First-principles data

The reaction Al* + 3 F* + 3 Hacac(g) → Al vacancy + Al(acac)3(g) + 3 HF(g) at a top Al atom (originally bonded to 5 F) on α-AlF$_3$ (11-20) (lateral cell area of 1.39 nm²) was studied in ωB97M-V//r²SCAN+rVV10 (remark: r2SCAN+rVV10 missed its lab check on which materials etch), where its overall reaction energy per atom removed equals 2.72 eV.
the reaction AlH(CH3)2* → AlH(CH3)* + CH3* on Al-terminated θ-CuAl2(001) precovered with 2.2 acac per nm² (1.83 nm² cell, acac: acetylacetonate) was studied in harmonic transition-state theory on optB88-vdW//rev-vdW-DF2 (remark: the same calculation in rev-vdW-DF2 missed its lab check on clean surfaces' barriers; the layer has a lower arrangement that the search missed; the surface itself rearranges; counts from the reactant's rearranged layer), where its log10 of the reaction probability per collision from the gas (300 °C, if the layer doesn't block it) equals 0.0.
The O vacancy (V$_{\mathrm{O}}$) in monoclinic ZrO$_2$ (minimum-energy configuration at every charge state) was studied in HSE06 (remark: the supercell may bias an open shell's anisotropy; not checked against measurements), where its lowest principal value of the elastic dipole (positive if it expands the crystal) (charge +1, Fermi level at the valence band top) equals -3.9 eV, its middle principal value of the elastic dipole (positive if it expands the crystal) (charge +1, Fermi level at the valence band top) equals -1.0 eV and its highest principal value of the elastic dipole (positive if it expands the crystal) (charge +1, Fermi level at the valence band top) equals 0.7 eV.
Within r²SCAN, an extra Zn atom in silicon-rich hydrogenated amorphous silicon nitride (SiN:H) with 13% H (charge +2, Fermi level at mid-gap, mean over cells' lowest sites) (remark: not checked against measurements; the glass is a bond-switching model; the glass settled further in some cells) is found to have a solution energy (against bulk Zn) of 2.79 eV and a solution energy (against a free Zn atom) of 1.31 eV.
Within detailed balance with unit sticking on optB88-vdW//rev-vdW-DF2, CH3C(CH2)CH3 adsorbed on N/Ti-terminated TiN(100) (remark: the same calculation in rev-vdW-DF2 missed its lab check on binding energies) is found to have a log10 of the desorption rate constant in s⁻¹ (200 °C) of 8.9, a log10 of the desorption rate constant in s⁻¹ (300 °C) of 10.1 and a log10 of the desorption rate constant in s⁻¹ (400 °C) of 11.0.
The reaction Si-Si + H2O → Si-OH + H-Si of one molecule with one Si-Si bond in non-crystalline SiOₓ of composition x = 1.75 (Si$_{40}$O$_{70}$ cell) (mean value for 3 representative bonds) was studied in r²SCAN on r²SCAN+rVV10 geometries (remark: barely checked against measurements; the glass is a bond-switching model; probably about 0.2 eV too low, to judge by coupled cluster on molecules; many such bonds gave no path), where its transition-state energy (relative to the free gas and the empty glass) equals 1.85 eV and its activation barrier (from the molecule's lowest state beside the bond) equals 1.97 eV.
Within r²SCAN+rVV10, a full inhibitor layer of butanethiol (bound by BuSH → C4H9S* + ½ H2) on bare (0001) face of cobalt (in-plane cell area 1.47 nm², areal density of 6.1 molecules/nm²) is found to have a mean length of the S-Co bonds to the surface of 2.28 Å, a mean Bader charge of a molecule's largest adsorbed fragment of -0.45 e and a change in the cell's dipole moment from the uninhibited surface (positive if its positive end points outward) of 1.66 e Å.
Within rev-vdW-DF2, the reaction C2H6* → C2H5* + H* on Si-terminated hexagonal MoSi2(10-11) (remark: this method missed its lab check) is found to have an activation barrier from the adsorbed reactant of 1.40 eV and an energy of the transition state relative to the gas-phase reactant of 1.15 eV.
a single Mo adatom on bare bixbyite In2O3(111) (adsorbate–surface reactions permitted) was studied in r²SCAN+rVV10 (remark: this method missed its lab check; it reacts with the surface, and a lower structure may well be missing), where its binding energy against the free atom (positive if bound) equals 4.24 eV.
aqueous-phase scission of the silicon–germanium bond in Si(GeH$_3$)(OH)$_2$-GeH$_3$ (a molecular model for SiGe) by the OH⁻ ion (1 M etchant, 3 more waters treated explicitly, associative channel) was studied in ωB97M-V/SMD//B3LYP-D4 (remark: this method missed its lab check), where its Gibbs energy of the reactant complex relative to the separated reactants (25 °C) equals -11.5 kJ/mol, its Gibbs energy of the first transition state relative to the separated reactants (Si-O forms, 25 °C) equals 37.7 kJ/mol, its Gibbs energy of the first intermediate relative to the separated reactants (adduct, 25 °C) equals -0.2 kJ/mol, its Gibbs energy of the second intermediate relative to the separated reactants (with the bond broken and a new group on the center, 25 °C) equals -46.6 kJ/mol, its Gibbs energy of the third transition state relative to the separated reactants (H transfer, 25 °C) equals -27.0 kJ/mol and its Gibbs energy of the product complex relative to the separated reactants (25 °C) equals -110.6 kJ/mol.
Within HSE06 (relaxed in HSE06), an O vacancy holding one H in amorphous InGaZnO4 (cooled at 270 K/ps) (remark: a learned potential made the glass; not checked against measurements; in r2SCAN it would probably ionise first at some sites) is found to have a standard deviation over sites of the lowest single-hop barrier (charge +1, from H on metal to a hydroxyl) of 0.27 eV and a standard deviation over sites of the lowest single-hop barrier (charge +1, H moves among the metals) of 0.56 eV.
Within r²SCAN+rVV10, 3L-WSe$_2$ in the AbA-BcB-AbA configuration (anion positions in capital letters, lowest atomic plane first) (remark: not checked against measurements) is found to have a share of the conduction band minimum on layer 2 from the bottom of 41 % and a share of the conduction band minimum on layer 3 from the bottom of 29 %.
Within r²SCAN ΔSCF on r²SCAN+rVV10 geometries, an I atom (bonded to 3 Ir of the surface) of reacted HfI4 (split into HfI3 (on Ir and O) and I (on Ir)) on Ir(111) with a quarter monolayer of O adsorbed at fcc hollows in a (2×2) pattern (at a coverage of 0.98/nm²) (remark: its lab check passed, but had no case like this; other products may be lower) is found to have a core-level I 3d5/2 binding energy (from the Fermi level, calibrated to one measured line) of 619.75 eV.
Within r²SCAN + T-matrix and Boltzmann transport, a Zr atom occupying an Al lattice site (Zr$_{\mathrm{Al}}$) in sapphire (Al$_2$O$_3$) (defect charge +1, concentration 1e20 cm⁻³, carrier-phonon scattering not included) (remark: this method missed its lab check on dopants that give free carriers) is found to have a mean phonon-defect scattering rate from the mass change alone (2 THz) of 0.50 ns⁻¹, a mean phonon-defect scattering rate from the mass change alone (3 THz) of 3.7 ns⁻¹, a mean phonon-defect scattering rate from the mass change alone (4 THz) of 23 ns⁻¹, a mean phonon-defect scattering rate from the mass change alone (6 THz) of 210 ns⁻¹, a mean phonon-defect scattering rate from the mass change alone (8 THz) of 85 ns⁻¹ and a mean phonon-defect scattering rate from the mass change alone (12 THz) of 42 ns⁻¹.
Within r²SCAN, interstitial Cu in amorphous TiO$_2$ (charge state q = +1, lowest-energy site per supercell, averaged over supercells) (remark: a learned potential made the glass) is found to have a Bader charge of Cu of 0.87 e and a net spin moment of 0 μB.
Within RPBE on rescaled r²SCAN geometries, a free-standing 0.63 nm diameter [110] nanowire of Rh (Fm-3m) (6 atoms per repeat) (remark: functionals differ widely on its moments) is found to have a density of states at the Fermi level of 2.26 states/(eV atom).
A Ga atom (bonded to 4 O at 1.82 to 1.92 Å) in amorphous ternary oxide containing indium and gallium in a mole ratio of 1 to 1 (quenched sample no. 2, free of defects) was studied in r²SCAN with semicore states (remark: such values missed their lab check; a learned potential made the glass), where its quadrupole coupling C_Q of ⁷¹Ga equals 19.7 MHz.
Within r²SCAN, an O atom (bonded to 4 In; 3.44 Å from the defect) at an O vacancy holding one H (charge +1; as H on metal; the missing O was bonded to 3 In; nearest metals In at 2.0 Å, In at 2.1 Å, In at 2.2 Å, In at 3.7 Å and In at 3.7 Å) in amorphous ternary oxide containing indium and gallium in a mole ratio of 3 to 1 (remark: such values missed their lab check; a learned potential made the glass) is found to have a quadrupole coupling C_Q of ¹⁷O of -1.24 MHz and a field-gradient asymmetry η of 0.41.
(001)-oriented polar orthorhombic Hf$_{0.5}$Zr$_{0.5}$O$_2$ (space group Pca2_1) between short-circuited (110)-oriented molybdenum electrodes (8 cation planes thick, ordered alloy, bcc Mo strained to fit the film, abrupt single-domain model, polarization counted from cubic fluorite, with 1/2 O added for each outermost cation at its top interface, polarized away from the top interface, planes counted from the interface that the polarization points away from) was studied in r²SCAN+rVV10 (remark: not checked against measurements), where its density of states at the Fermi level in cation plane 1 equals 0.058 per eV per cation, its density of states at the Fermi level in cation plane 2 equals 0.0035 per eV per cation, its density of states at the Fermi level in cation plane 3 equals 0.00025 per eV per cation, its density of states at the Fermi level in cation plane 4 equals 2e-05 per eV per cation, its density of states at the Fermi level in cation plane 5 equals 5.4e-05 per eV per cation and its density of states at the Fermi level in cation plane 6 equals 0.00071 per eV per cation.
Within HSE06 ΔSCF on r²SCAN+rVV10 geometries, a C atom (bonded to H and 2 C, and to Si of the surface) of intact adsorbed acetylacetone (enol) on bare β-Si3N4(0001) (coverage 0.67 per nm²) (remark: not checked against measurements; the surface is metastable, as it has a lower form; at best metastable, as a reacted form is lower) is found to have a core-level C 1s binding-energy shift (relative to C bonded to H and 2 C in gaseous Hacac) of 0.86 eV.
Within r²SCAN, a Si atom occupying an Al lattice site (Si$_{\mathrm{Al}}$) in NiAl (Pm-3m, No. 221) (rich limits from the elemental reference phases or the onset of spontaneous vacancy formation, neglecting secondary compound phases) (remark: not checked against measurements) is found to have a solution energy (Ni-rich, Si from bulk Si) of -0.96 eV and a solution energy (Al-rich, Si from bulk Si) of 0.10 eV.
Within r²SCAN-D4//ωB97X-D3(BJ), the gas-phase dissociative electron attachment e⁻ + AlMe2(OCH2CF3) → AlMe(OCH2CF3) + CH3⁻ (remark: not checked against measurements) is found to have a thermochemical threshold energy at 0 K of 3.41 eV.
MoO2Cl2 adsorbed on Mo(110) precovered with 23.2 B per nm² (1.12 nm² cell) was studied in rev-vdW-DF2 (remark: this method missed its lab check on clean surfaces; it may split as it lands), where its change in adsorption energy from the clean surface (positive if weaker) equals 3.16 eV.
The reaction [C5H13O2Si]* + Ru(PhEt)(Et-chd) → [C5H13O2Si]Ru(PhEt)* + Et-chd (Ru(PhEt)(Et-chd) = (1-ethyl-1,4-cyclohexadiene)(ethylbenzene)ruthenium) at a full inhibitor layer of trimethoxy(propyl)silane (bound by Si(nPr)(OMe)3 + H* → SiC5H13O2* + CH4O; 2.8 per nm²), less one molecule per cell, on a-SiO$_2$ with a surface OH coverage of 4.1 per nm² (lateral cell area 1.45 nm², under 10 Pa of gas) was studied in transition-state theory on optB88-vdW//r²SCAN+rVV10 (remark: not checked against measurements; from a constrained structure, not a true saddle; one patch of a glass that a learned potential made; the constraint may raise the top; the products lie above the transition state; the slab has a lower form; with estimated vibrations), where its log10 of the rate constant of the reaction from the adsorbed state in s⁻¹ (250 °C) equals -17.4.